Calculated properties

Crystal	System	Functional	Remark	Infrared intensity per cell for polarization perpendicular to the surface [km/mol]
α-cristobalite SiO₂(101) surface with 4.9 single silanol groups per nm²	band of the bend of OH bonded to Si (the 2nd highest in wavenumber of 4 such; one mode per cell) at the reacting site after the step O-Ru(C5H5)* + HCOOH → O-Ru(O2CH)* + CpH (earlier: RuCp2 binds at O-H and loses Cp as CpH), in-plane cell area of 1.6 nm²	rev-vdW-DF2	not checked against measurements; the product may have lower forms	20